- BaGdO3 (space group Imma, orthorhombic): DFT (r2SCAN) magnetisation 0.84 T, spin polarisation at Fermi level 100 %
- ZnMn2(PO4)2·H2O (space group P21/c, monoclinic): r2SCAN+U mean Bader basin volume (Zn) 10.4 Å³, mean Bader basin volume (Mn) 10.3 Å³, mean Bader basin volume (H) 1.7 Å³, mean Bader basin volume (P) 2.8 Å³, mean Bader basin volume (O) 14.8 Å³
- NdMnGe (space group P4/nmm): DFT (r2SCAN) electrons per atom (filled shells, Nd 5d) 2.3, band centre from the Fermi level (filled shells, Nd 5d) -1.92 eV, electrons per atom (filled shells, Mn 3d) 5.5, band centre from the Fermi level (filled shells, Mn 3d) -3.43 eV, electrons per atom (filled shells, Ge 4s) 1.4, band centre from the Fermi level (filled shells, Ge 4s) -8.82 eV
- HfVTe4 (space group P2/m): r2SCAN+rVV10 plasma frequency 2.54 eV, rms Fermi velocity 4.59 ×10⁵ m/s, resistivity times mean free path 38.8 ×10⁻¹⁶ Ω m², lowest plasma frequency 2.09 eV, highest plasma frequency 2.78 eV, resistivity times mean free path along best axis 33.7 ×10⁻¹⁶ Ω m²
- Mg2Ru5SiP2 (space group P4/mbm): hybrid DFT (HSE06) calculated band gap 0.00 eV
- MnPt6Cu (space group Fm-3m, cubic): DFT (r2SCAN) permittivity at 633 nm (ε1) -10, permittivity at 633 nm (ε2) 22
- Ba8AuGe2 (space group C2/m, monoclinic): DFT (r2SCAN) nearest neighbours (Ba–Ge) 3.32 Å, nearest neighbours (Ba–Au) 3.37 Å
- germanium(IV) sulfate (Ge(SO4)2) (space group C2/c, monoclinic): hybrid DFT (HSE06) calculated least direct gap 6.13 eV, calculated band gap with spin-orbit coupling 6.07 eV
- filled skutterudite SmFe4P12: DFT (r2SCAN) shear modulus 129 GPa, Young's modulus 307 GPa, Poisson ratio 0.19, density 5.27 g/cm³, hydrostatic bulk modulus 166 GPa, universal anisotropy index 0.01
- Ni9Zn2Ge (space group P4/mmm, tetragonal): DFT (r2SCAN) mean Bader charge (Ni) -0.10 e, mean Bader charge (Zn) 0.32 e, mean Bader charge (Ge) 0.22 e
- Sc2Pt9Ge (space group P4/mmm, tetragonal): DFT (r2SCAN) states at Fermi level with spin-orbit coupling 0.55 per eV per atom
- C8H10O4 (space group P-1, triclinic): hybrid DFT (HSE06) calculated least direct gap 3.41 eV, calculated band gap with spin-orbit coupling 3.41 eV
- CsRbHCl (space group R3m, rhombohedral): r2SCAN+rVV10 formation energy -1.27 eV per atom
- C10H16Li4N2O10 (space group P-1): r2SCAN+rVV10 bulk modulus 20 GPa
- Nb2MnRh9 (space group P4/mmm, tetragonal): DFT (r2SCAN) states at the Fermi level per eV per atom of its element (Nb 4d) 0.44, states at the Fermi level per eV per atom of its element (Mn 3d) 0.49, states at the Fermi level per eV per atom of its element (Rh 4d) 0.71
- Co6NiPt5 (space group Immm): DFT (r2SCAN) sizes of spin moments (with spin-orbit coupling, Co) 2.16 μB, sizes of spin moments (with spin-orbit coupling, Ni) 0.84 μB, sizes of spin moments (with spin-orbit coupling, Pt) 0.37 μB, net spin moment (with spin-orbit coupling) 14.74 μB per formula unit
- C24H12B2N4S4 (space group P-1, triclinic): r2SCAN+rVV10 mean electron effective mass 3.70 electron masses
- CaScZrPt2 (space group I-4m2, tetragonal): DFT (r2SCAN) absorption of a small sphere in water (400 to 700 nm) 19 μm²/μm³, absorption of a small sphere in water (700 to 1350 nm) 8.3 μm²/μm³
- Fe2RuI8 (space group C2/m, monoclinic): hybrid DFT (HSE06) calculated least direct gap 1.44 eV
- ScTi2Ni4Ge4 (space group Immm): DFT (r2SCAN) field gradient Vzz (Sc) -0.97 ×10²¹ V/m², field gradient's asymmetry (Sc) 0.43, quadrupole coupling size (Sc) 5.17 MHz, highest NQR line (Sc) 1.09 MHz, field gradient Vzz (Ti) -2.67 ×10²¹ V/m², field gradient's asymmetry (Ti) 0.66
- La2AuGaAl6 (space group P4mm, tetragonal): DFT (r2SCAN) formation energy -0.60 eV per atom
- LaCrSi (space group Pnma, orthorhombic): DFT (r2SCAN) energy above hull 44 meV/atom, cohesive energy 4.52 eV/atom, density 5.51 g/cm³
- Mn2Fe4Al2C (space group P4/mmm, tetragonal): DFT (r2SCAN) net magnetic moment 1.74 μB per atom
- Nb2Pd3S8 (space group Pbam, orthorhombic): DFT (r2SCAN) bulk modulus 28 GPa